Simulation summary

FeMn₂N₃ [No. 194] was studied in r²SCAN, where its net spin moment equals 0.00 μB per atom.